First-principles data

Formula; Case; Theory; Remark; Ir-H bond distance [Å]; Lower end of the Ir–Ir bond-length range [Å]; Largest bond length d(Ir–Ir) [Å]
bare Ir(111) slab; "surface Ir atom (bonded to H and 9 Ir; level with the adsorbate-free surface's top heavy atom) beside the adsorbed product of the step Me* → CH2* + H* (earlier: Me is adsorbed alone), adsorbed at a surface density of 0.98 × 10¹⁴ per cm²"; r2SCAN+rVV10; the product may have lower forms; 1.84; 2.69; 2.75